| Crystal | Symmetry | Case | Theory | Average nearest-neighbor outward relaxation at the defect site [angstrom] | Maximum host-atom displacement [angstrom] |
|---|---|---|---|---|---|
| ZnCuPt₂ | R3̄m | V_Cu (q = 0) center, 36-atom simulation cell | r²SCAN | -0.010 | 0.026 |
| Al₄In₄P₃As₅ | Cm | As_Al (q = 0) center (next to 2 As and 2 P), 32-atom simulation cell | r²SCAN | 0.131 | 0.203 |
| SnSiGe₂ | P4̄m2 | V_Sn (q = 0) center, 32-atom simulation cell | r²SCAN | -0.497 | 0.595 |
| AlGa₂InP₄ | P1 | V_Ga (q = 0) center (site 2 of 2), 48-atom simulation cell | r²SCAN | -0.050 | 0.186 |
| Al₃In₂Sc₃N₈ | P3m1 | V_In (q = 0) center (site 1 of 2), 48-atom simulation cell | r²SCAN | 0.155 | 0.194 |
| TiTl₃OF₅ | P1 | V_Tl (q = 0) center (site 3 of 3), 30-atom simulation cell | HSE | 0.059 | 0.873 |
| Al₃CoTa₂ | R3̄m | V_Ta (q = 0) center, 24-atom simulation cell | r²SCAN | 0.009 | 0.058 |
| Ca2Pt4Zn3Sn | P-4m2 | neutral Zn vacancy (8-fold site), 30-atom cell | r²SCAN | 0.008 | 0.140 |